| formula | symmetry | case | theory | calculated energy band gap [eV] |
|---|---|---|---|---|
| Al3SbAs2 | P3m1 | +4.5% shear strain between [11-20] and [1-100] | DFT-PBE | 0.4 |